Computed values

[rev-vdW-DF2] N-terminated ε-TaN(10-11) with one Ta atom 3.7 Å below the surface replaced by Si (remark: metastable, as a structure with a displaced host atom lies lower): height h of Si above the top atoms of the bare surface = -3.79 Å, Si displacement from the ideal lattice site = 0.63 Å, distance between Si and the closest N atom = 1.87 Å, Bader effective charge of Si = 2.18 e, maximum displacement of the host atoms = 0.16 Å
[rev-vdW-DF2] Si_Mo defect 4.6 Å below the Mo(100) surface: height h of Si above the top atoms of the bare surface = -4.60 Å, Si displacement from the ideal lattice site = 0.01 Å, distance between Si and the closest Mo atom = 2.71 Å, Bader effective charge of Si = -0.42 e, maximum displacement of the host atoms = 0.07 Å
[rev-vdW-DF2] atomic Si on the Ir(100) surface, 1.7 Si atoms/nm², most stable site (remark: the real surface reconstructs, unlike this one): height h of Si above the top atoms of the bare surface = 1.43 Å, distance between Si and the closest Ir atom = 2.41 Å, Bader effective charge of Si = 0.87 e
[rev-vdW-DF2] TaSi2(10-12) slab containing one Si_Ta antisite defect 3.3 Å from its Si-terminated surface (remark: metastable, as a structure with a displaced host atom lies lower): height h of Si above the top atoms of the bare surface = -3.16 Å, Si displacement from the ideal lattice site = 0.78 Å, Si–Si separation to the closest silicon atom = 2.40 Å, distance between Si and the closest Ta atom = 2.73 Å, Bader effective charge of Si = -0.19 e, maximum displacement of the host atoms = 0.34 Å
[rev-vdW-DF2] Si in place of one Nb atom 2.2 Å below the Nb(110) surface: height h of Si above the top atoms of the bare surface = -2.31 Å, Si displacement from the ideal lattice site = 0.06 Å, distance between Si and the closest Nb atom = 2.80 Å, Bader effective charge of Si = -0.88 e, maximum displacement of the host atoms = 0.13 Å
[rev-vdW-DF2] Si in place of one Mo atom 0.1 Å below the Mo/Si-terminated tetragonal MoSi2(110) surface: height h of Si above the top atoms of the bare surface = -0.19 Å, Si displacement from the ideal lattice site = 0.09 Å, Si–Si separation to the closest silicon atom = 2.54 Å, distance between Si and the closest Mo atom = 3.05 Å, Bader effective charge of Si = -0.08 e, maximum displacement of the host atoms = 0.13 Å
[rev-vdW-DF2] NbSi2(10-12) slab containing one Si_Nb antisite defect 3.3 Å from its Si-terminated surface: height h of Si above the top atoms of the bare surface = -3.15 Å, Si displacement from the ideal lattice site = 0.79 Å, Si–Si separation to the closest silicon atom = 2.41 Å, distance between Si and the closest Nb atom = 2.74 Å, Bader effective charge of Si = -0.19 e, maximum displacement of the host atoms = 0.35 Å
[rev-vdW-DF2] Al/Ir-terminated IrAl(110) with one Al atom 2.2 Å below the surface replaced by Si: height h of Si above the top atoms of the bare surface = -2.22 Å, Si displacement from the ideal lattice site = 0.03 Å, distance between Si and the closest Ir atom = 2.42 Å, Bader effective charge of Si = 1.23 e, maximum displacement of the host atoms = 0.07 Å
[rev-vdW-DF2] Si_Rh defect 4.0 Å below the Rh(110) surface: height h of Si above the top atoms of the bare surface = -3.94 Å, Si displacement from the ideal lattice site = 0.01 Å, distance between Si and the closest Rh atom = 2.63 Å, Bader effective charge of Si = 0.71 e, maximum displacement of the host atoms = 0.10 Å
[rev-vdW-DF2] Si adsorbed on Ta(110), Si at its most stable site, 1.6 atoms/nm²: height h of Si above the top atoms of the bare surface = 1.65 Å, distance between Si and the closest Ta atom = 2.48 Å, Bader effective charge of Si = -0.66 e
[rev-vdW-DF2] Si_Al in the topmost plane of θ-CuAl2(001) (Al termination): height h of Si above the top atoms of the bare surface = -0.26 Å, Si displacement from the ideal lattice site = 0.34 Å, distance between Si and the closest Cu atom = 2.42 Å, distance between Si and the closest Al atom = 2.52 Å, Bader effective charge of Si = -0.85 e, maximum displacement of the host atoms = 0.10 Å